Simulation summary

Q: What does r2SCAN+rVV10 give for InSbTe₂ (space group R-3m, #166)?
A: The net magnetic moment μ is 0.0 Bohr magnetons per atom.

Task: estimate the r2SCAN+rVV10 result for Ac₂AsTe (space group Pmmn, #59).
Answer: net magnetic moment μ 0.0 Bohr magnetons per atom